Computed values

PBE0 run on Mg2B2O5 (P21/c) finished: theoretical minimum direct energy gap = 8.02 eV, ρ = 2.91 g cm⁻³, energy relative to competing phases = -11 meV/atom [experiment: density = 2.91 g/cm³ (suanite, measured specific gravity)]
DFT (r2SCAN) run on Ag₇Hg₂Cl₁₁ (C2/m, #12) finished: theoretical minimum direct energy gap = 1.56 eV
hybrid DFT (HSE06) run on BiScSe3 (P2/m) finished: theoretical minimum direct energy gap = 1.90 eV
r2SCAN+D4 run on GaSe₃S₃Cl₃ (C2/m, #12) finished: theoretical minimum direct energy gap = 2.12 eV
hybrid DFT (HSE06) run on Rb₃PdF₅ (P4/mbm, #127) finished: theoretical minimum direct energy gap = 4.73 eV
r2SCAN+U run on MnPtF6 (R-3) finished: theoretical minimum direct energy gap = 2.31 eV
DFT (r2SCAN) run on Th₂SeS₃ (Pmc2₁, #26) finished: theoretical minimum direct energy gap = 1.10 eV
hybrid DFT (HSE06) run on cubic K₂ReCl₆ finished: theoretical minimum direct energy gap = 3.00 eV
hybrid DFT (HSE06) run on RbAgBr4 (P21/c) finished: theoretical minimum direct energy gap = 1.61 eV
hybrid DFT (HSE06) run on Cs2Tl7F9 (P3) finished: theoretical minimum direct energy gap = 4.30 eV
HSEsol run on CsTlCa₂Br₆ (Fm3̄m, #225) finished: theoretical minimum direct energy gap = 4.52 eV, theoretical SOC-corrected band gap = 3.97 eV, ρ = 4.19 g cm⁻³, energy relative to competing phases = 44 meV/atom
hybrid DFT (HSE06) run on Tl₂HgF₆ (F4̄3m, #216) finished: theoretical minimum direct energy gap = 2.91 eV
DFT-PBE run on KSc₂F₇ (Cmmm, #65) finished: theoretical minimum direct energy gap = 5.76 eV
hybrid DFT (HSE06) run on Rb2K2PtSe5 (Pmma) finished: theoretical minimum direct energy gap = 1.98 eV
r2SCAN+U run on NiMnCrO₄ (Imma, #74) finished: theoretical minimum direct energy gap = 0.73 eV
r2SCAN+U run on MgMoO₃(SeO₃) (R3̄, #148) finished: theoretical minimum direct energy gap = 3.02 eV
hybrid DFT (HSE06) run on Mg4SiTe2 (P3m1) finished: theoretical minimum direct energy gap = 2.02 eV
r2SCAN+D4 run on LiAlSi2O6 (C222) finished: theoretical minimum direct energy gap = 5.82 eV
r2SCAN+U+rVV10 run on FeCl₃ (Imm2, #44) finished: theoretical minimum direct energy gap = 2.42 eV
hybrid DFT (HSE06) run on K2PdO2 (Immm) finished: theoretical minimum direct energy gap = 3.57 eV, ρ = 4.42 g cm⁻³, energy relative to competing phases = -80 meV/atom [experiment: density = 4.436 g/cm³ (X-ray density, X-ray diffraction)]
DFT-PBE run on MgSO4 (I-4) finished: theoretical minimum direct energy gap = 5.51 eV
hybrid DFT (HSE06) run on Li3YCl6 (R3) finished: theoretical minimum direct energy gap = 6.61 eV
hybrid DFT (HSE06) run on CaEu₂SnS₄ (Cmmm, #65) finished: theoretical minimum direct energy gap = 1.28 eV
hybrid DFT (HSE06) run on Pd₄O₃Cl₂ (I4̄m2, #119) finished: theoretical minimum direct energy gap = 1.41 eV